DFT results

## hydroxylated α-cristobalite SiO2(101) (single silanols, 4.9 OH/nm²), Cl atom (bonded to Ta; Cl-Ta 2.25 Å) of intact adsorbed TaCl5, at a coverage of 0.61/nm²
r²SCAN ΔSCF on r²SCAN+rVV10 geometries results
remark: not checked against measurements
Cl 2p3/2 BE shift from the 5-atom average of Cl bonded to Ta in gas-phase TaCl5: -0.64 eV
initial-state contribution to the Cl 2p3/2 XPS shift relative to Cl bonded to Ta in the isolated TaCl5 molecule, averaged over 5 such atoms: 0.01 eV
screening contribution to the Cl 2p3/2 CLS with respect to Cl bonded to Ta in TaCl5(g), averaged over 5 such reference atoms: -0.65 eV

## amorphous HfO2 with 6.7 OH groups/nm², Cl atom (bonded to Si, and to Hf of the surface; one of 2 alike) of intact adsorbed SiMe2Cl2, at a coverage of 0.84/nm²
HSE06 ΔSCF on r²SCAN+rVV10 geometries results
remark: not checked against measurements; one small patch, and a learned potential made the glass; at best metastable, as a reacted form is lower; a bond of the surface opens
core-level Cl 2p3/2 binding-energy shift (relative to Cl bonded to Si in gaseous SiMe2Cl2): -2.89 eV

## gaseous bismuth trichloride (BiCl3), Cl atom (bonded to Bi; one of 3 alike), free molecule
all-electron r²SCAN ΔSCF on r²SCAN+rVV10 geometries results
remark: its lab check passed, but lacked some of these elements
Cl 2p3/2 XPS chemical shift referenced to the Cl atom bonded to H in the free HCl molecule: -1.97 eV

## clean RuAl(110), Cl atom (bonded to Al and 2 Ru of the surface) of reacted TaCl5 (split into Cl4Ta (on Al and Ru) and Cl (on Al and Ru)), at a coverage of 1.00/nm²
PBEsol ΔSCF on r²SCAN+rVV10 geometries results
remark: not checked against measurements; other products may be lower
ΔEB(Cl 2p3/2) + Φ(adsorbate-free surface), relative to the average over 5 Cl bonded to Ta in gaseous TaCl5: -2.17 eV

## distorted cubic TaN(100) without adsorbates, Cl atom (bonded to Ta of the surface) of adsorbed atomic Cl, at a coverage of 0.65/nm²
r²SCAN ΔSCF on r²SCAN+rVV10 geometries results
remark: not checked against measurements; the thin slab distorts; the surface is metastable, as it has a lower form; the slab is probably too thin, so it may be 0.4 eV off
Cl 2p3/2 binding energy shift relative to Cl bonded to H in gas-phase HCl (work function of the adsorbate-free surface added): -5.62 eV
Cl 2p3/2 BE shift, initial-state part (adsorbate-free surface WF added, reference: Cl bonded to H in gas-phase HCl): -2.00 eV
Cl 2p3/2 BE shift due to final-state effects, referenced to Cl bound to H in HCl vapor (WF of the adsorbate-free surface added to the BE): -3.62 eV

## clean (010) face of orthorhombic NiSi (Pnma, shortest axis b), Cl atom (bonded to P, and to Ni of the surface; one of 2 alike) of intact adsorbed PCl3, at a coverage of 0.89/nm²
r²SCAN ΔSCF on r²SCAN+rVV10 geometries results
remark: not checked against measurements; the thin slab distorts; the surface is metastable, as it has a lower form; at best metastable, as a reacted form is lower
Cl 2p3/2 binding energy shift relative to Cl bonded to P in gas-phase PCl3 (work function of the adsorbate-free surface added): -3.32 eV
Cl 2p3/2 BE shift, initial-state part (adsorbate-free surface WF added, reference: Cl bonded to P in gas-phase PCl3): -0.50 eV
Cl 2p3/2 BE shift due to final-state effects, referenced to Cl bound to P in PCl3 vapor (WF of the adsorbate-free surface added to the BE): -2.82 eV

## adsorbate-free Rh (111) facet, Cl atom (in Cl2Si; bonded to Si, and to Rh of the surface) of reacted SiHCl3 (split into Cl2Si (on Rh), H (on Rh) and Cl (on Rh)), at a coverage of 1.01/nm²
r²SCAN ΔSCF on r²SCAN+rVV10 geometries results
remark: not checked against measurements; other products may be lower
Cl 2p3/2 binding energy shift relative to Cl bonded to Si in gas-phase SiHCl3 (work function of the adsorbate-free surface added): -2.67 eV
Cl 2p3/2 BE shift, initial-state part (adsorbate-free surface WF added, reference: Cl bonded to Si in gas-phase SiHCl3): 0.46 eV
Cl 2p3/2 BE shift due to final-state effects, referenced to Cl bound to Si in SiHCl3 vapor (WF of the adsorbate-free surface added to the BE): -3.13 eV

## bare monoclinic ZrO2(-111), Cl atom (bonded to Si) of intact adsorbed SiH2Cl2, coverage 0.75 per nm²
r²SCAN ΔSCF on r²SCAN+rVV10 geometries results
remark: not checked against measurements; at best metastable, as a reacted form is lower
Cl 2p3/2 XPS chemical shift referenced to the Cl atom bonded to Si in the free SiH2Cl2 molecule: -3.10 eV
Cl 2p3/2 binding-energy shift excluding final-state relaxation, relative to Cl bound to Si in gaseous SiH2Cl2: -1.59 eV
Cl 2p3/2 core-level shift minus its initial-state part, relative to Cl bonded to Si in gas-phase SiH2Cl2: -1.51 eV

## bare C54-TiSi2(001), Cl atom (bonded to Mo) of intact adsorbed MoCl5, coverage 0.64 per nm²
RPBE ΔSCF on r²SCAN+rVV10 geometries results
remark: not checked against measurements; the thin slab distorts; the surface is metastable, as it has a lower form; at best metastable, as a reacted form is lower; a charge-transfer final state, so the main line may lie higher
Cl 2p3/2 binding energy shift relative to Cl bonded to H in gas-phase HCl (work function of the adsorbate-free surface added): -6.56 eV

## hydroxylated anatase TiO2(001), with 4.7 terminal OH per nm², Cl atom (in ClHOTi; bonded to Ti) of the adsorbed product of the step (O)2TiCl2* + H2O → (O)2TiCl(OH)* + HCl (earlier: TiCl4 binds at O-H and loses Cl as HCl, then the grafted group loses Cl as HCl to another O-H), coverage 0.78 per nm²
HSE06 ΔSCF on r²SCAN+rVV10 geometries results
remark: not checked against measurements; the real surface's full reconstruction is left out; the product may have lower forms
Cl 2p3/2 XPS chemical shift referenced to the Cl atom bonded to Ti in the free TiCl4 molecule: -1.77 eV

## Ge(100)-p(2×2) (clean, buckled dimers), Cl atom (bonded to Ta, and to Ge of the surface) of intact adsorbed TaCl5, at a coverage of 0.78/nm²
HSE06 ΔSCF on r²SCAN+rVV10 geometries results
remark: not checked against measurements
Cl 2p3/2 BE shift from the 5-atom average of Cl bonded to Ta in gas-phase TaCl5: -2.35 eV

## adsorbate-free W (110) facet, Cl atom (bonded to Si) of intact adsorbed Si(nPr)Cl3, at a coverage of 0.88/nm²
RPBE ΔSCF on r²SCAN+rVV10 geometries results
remark: not checked against measurements; at best metastable, as a reacted form is lower; a charge-transfer final state, so the main line may lie higher
core-level Cl 2p3/2 binding-energy shift (relative to Cl bonded to Si in gaseous Si(nPr)Cl3, after adding the adsorbate-free surface's work function): -0.76 eV